With LAK, we obtain for cubic ordered Si0.5Ge0.5O2 (F-43m) a CBM effective mass of 0.51 m_e. Calculations on trigonal ordered In0.5Ga0.5P (P3m1) (P3m1 order with 12% unlike pairs) with r2SCAN meta-GGA yield a calculated energy band gap of 0.83 eV. As measured, In0.5Ga0.5P (alloy, F-43m) has a band gap of 1.85 eV (direct). With DFT-LDA, we obtain for rhombohedral AlNi2O6Sb (R3) a magnetization M of 0.00 μ_B/atom. With DFT (PBE), we obtain for tetragonal O9SnSr3Zr2 (P4/mmm) a C13 of 74.78 GPa, a C33 of 302.7 GPa, a C44 of 75.40 GPa, a polycrystalline Poisson's ratio ν (Hill average) of 0.252, an isotropic aggregate V_P of 6.998 km/s and a transverse sound velocity v_t of the polycrystalline aggregate of 4.028 km/s. With DFT (PBEsol), we obtain for Sr2ZrTiO6 (P4/mmm) (at 4 GPa) a lattice parameter along the a axis of 4.006 Å, a unit-cell parameter c of 7.944 Å, a mass density of 5.346 g/cm³, an average nearest-neighbor distance of 2.119 Å, a minimum first-shell distance around Ti of 1.895 Å and a longest center-to-vertex distance in the Ti coordination polyhedron of 2.003 Å. Calculations on hexagonal C2GaTa (P63mc) with PET-OMat-S (machine-learned potential) yield a cell volume per atom of 13.8 Å^3/atom. Calculations on monoclinic ordered In0.5Ga0.25Al0.25As (Pm) with DFT (PBEsol) yield an average nearest-neighbor distance at the 4-coordinate As site of 2.546 Å. With DFT (PBEsol), we obtain for orthorhombic IrRu3 (Imm2) a cell volume per atom of 13.5 Å^3/atom. Calculations on orthorhombic HfO5W (Pmm2) (+2% biaxial strain in the (001) plane, other dimensions held) with r2SCAN meta-GGA yield a calculated minimum direct band gap of 0.597 eV. Calculations on monoclinic AlGa2N4Y (Pm) with DFT (PBE) yield a CBM effective mass of 0.22 m_e. Calculations on half-Heusler NiSiTi with r2SCAN meta-GGA (remark: without LO-TO splitting) yield an ω_max(Γ) of 342 cm-1. Calculations on orthorhombic Cd2MgS5Sn2 (Imm2) (+0.8% biaxial strain in the (010) plane) with DFT (PBEsol) yield a lattice parameter along the a axis of 3.904 Å, a lattice constant b of 5.508 Å, a unit-cell parameter c of 19.66 Å, a mass density of 5.082 g/cm³, an average nearest-neighbor distance of 2.712 Å and a minimum first-shell distance around S of 2.600 Å.